Compound  Case  Theory  Remark  Result
Sn on Ga's site with added H near the interface of amorphous HfO2 on amorphous InGa3Zn2O8  1.2 Å into the amorphous InGa3Zn2O8 from interface 1  DFT (r2SCAN)  one site in one model; one charge is only metastable; includes a wider rearrangement of the stack; its depth differs with its charge; the same calculation in HSE06 missed its lab check  +2/0 trap level above the valence band edge of amorphous InGa₃Zn₂O₈ 2.78 eV
substitutional N on an O site near the amorphous Al₂O₃/amorphous InGa₃Zn₂O₈ interface  5.2 Å into the amorphous Al2O3 from interface 1, at a site bonded to 4 Al  DFT (r2SCAN)  one site in one model; includes a wider rearrangement of the stack; not converged with the cell's size; the same calculation in HSE06 missed its lab check  +3/+1 trap level above the valence band edge of amorphous InGa₃Zn₂O₈ 0.71 eV